DFT results

PBE predicts that InAlSe3 in R-3c (at 8 GPa) has a ΔV/V of -10.62 %.

PBE predicts that B2S2Te in I41md (under 3 GPa pressure) has a ΔV/V of -4.027 %.

r²SCAN predicts that La2Y2Si3 in P-6m2 (under 1.5 GPa pressure) has a ΔV/V of -2.744 %.

PBE gives ZrAgZnC2 in I-4m2 (under 3 GPa pressure) a ΔV/V of -3.011 %.

PBEsol predicts that SnZnTe2 in R-3m (under 1 GPa pressure) has a ΔV/V of -1.742 %.

PBE predicts that alpha-Pt2Si (under 10 GPa pressure) has a ΔV/V of -4.242 %.

PBE+D3(BJ) gives AuSbAsCl in P3m1 (under 6 GPa pressure) a ΔV/V of -9.167 %.

PBEsol predicts that L10 FePd in P4/mmm (at 7.5 GPa) has a ΔV/V of -3.415 %.

PBEsol predicts that Cs4TiSnCl12 in P4/mmm (under 1 GPa pressure) has a ΔV/V of -6.569 %.

PBEsol predicts that AlVGe2 in R3m (under 10 GPa pressure) has a ΔV/V of -9.975 %.

r²SCAN gives TiWGe in P-62m (at 12 GPa) a ΔV/V of -5.351 %.

r²SCAN predicts that SrAl2ZrO6 in P4/mmm (at 2 GPa) has a ΔV/V of -0.915 %.

rev-vdW-DF2 gives GeVCSn in R3m (under 2 GPa pressure) a ΔV/V of -2.983 %.

PBEsol predicts that Ce2YScO6 in P3m1 (at 2 GPa) has a ΔV/V of -1.434 %.

PBE gives CdC6 in P6/mmm (under 3 GPa pressure) a ΔV/V of -24.03 %.

r2SCAN+D3(BJ) predicts that In2TeSe in R3m (under 2 GPa pressure) has a ΔV/V of -6.416 %.